Within HSE06, an O vacancy plus F close to the interface between Al$_2$SiO$_5$ and the (0001) face of GaN (a-Al$_2$SiO$_5$/GaN(0001) Ga-face, interface 1, 0.8 Å into the a-Al$_2$SiO$_5$) (remark: one site in one model; a lower structure may be missing; not checked against measurements) is found to have a binding energy (positive if bound) relative to interstitial F 2.7 Å into the amorphous Al2SiO5 (Fermi level at the VBM of GaN) of 1.96 eV and a binding energy (positive if bound) relative to interstitial F 2.7 Å into the amorphous Al2SiO5 (Fermi level at mid-gap of GaN) of 1.96 eV.